Computed values

## Al3As2Sb (Cm), +3% biaxial strain in the (001) plane
GLLB-SC results
m_e*: 0.38 m_e

## ordered Zr0.75Ti0.25O2 (#121)
DFT-PBE results
remark: doubtful
m_e*: 2.72 m_e

## HfGe2Si3N8 (#5)
rSCAN results
m_e*: 0.45 m_e

## Li2NbAsO6 (R3)
DFT-PBE results
m_e*: 1.08 m_e

## LaScO3 (#156)
WC results
m_e*: 1.00 m_e

## SiGeP2O (#4), biaxially strained by +0.5% in the (010) plane
LAK results
m_e*: 0.45 m_e

## ordered Cs0.5Rb0.5BiF4 (#10), biaxially strained by -1% in the (010) plane
DFT-PBEsol results
m_e*: 1.26 m_e

## hexagonal diamond (C)
GFN1-xTB (tight binding) results
m_e*: 0.51 m_e
observed: C (diamond, Fd-3m): electron mass = 0.386 m_e (single crystal, conductivity, time-resolved cyclotron resonance)

## ordered CdS0.6Se0.4 (#8), biaxially strained by +3% in the (001) plane
DFT-PBE results
m_e*: 0.08 m_e

## AlCl3 (#12), biaxially strained by -2.4% in the (001) plane
PBE+D3 results
m_e*: 1.13 m_e

## ScTaO4 (#115)
revPBE results
remark: doubtful
m_e*: 0.68 m_e

## MgCl2 (#136), biaxially strained by +2% in the (001) plane
DFT-PBE results
m_e*: 0.38 m_e

## HfZrS4, sheet, +3% biaxial strain in its plane
DFT-r2SCAN results
remark: doubtful
m_e*: 0.65 m_e

## Li4TiCO6 (C2), -2% biaxial strain in the (001) plane
DFT-PBEsol results
remark: doubtful
m_e*: 4.60 m_e

## CrI2 (#4), -3% uniaxial deformation along [100], cell otherwise fixed
PBE+D3(BJ) results
remark: doubtful: the gap is so narrow that the bands may be inverted
m_e*: 0.84 m_e

## Y2O3 (#167)
MS2 results
m_e*: 0.49 m_e

## Sn2CSiO8 (#5)
DFT-PBE results
m_e*: 0.56 m_e

## Pb4SSeTe2 (Pmm2), -0.8% biaxial strain in the (001) plane
DFT-r2SCAN results
remark: doubtful: the result may have an error that comes from the set-up or the analysis
m_e*: 0.17 m_e

## ScBi2SbTe6 (#160), (0001) biaxial strain, ε_∥ = +2.4%, ε_⊥ = 0
PBE+D3(BJ) results
m_e*: 0.21 m_e

## LiAgCl2 (#123)
rev-vdW-DF2 results
m_e*: 0.30 m_e

## ordered Hf0.5Zr0.5Sn0.5Ge0.5O4 (#6), -1% axial strain in the [001] direction
DFT-PBEsol results
m_e*: 0.38 m_e

## perovskite SrBiO3, biaxially strained by +4.5% in the (001) plane
DFT-PBEsol results
remark: doubtful: the gap is so narrow that the bands may be inverted
m_e*: 0.41 m_e

## KLaSn2O6 (#121)
DFT-PBE results
m_e*: 0.31 m_e

## ordered AlP0.2As0.8 (#160), biaxially strained by +1% in the (0001) plane
RPBE results
m_e*: 0.33 m_e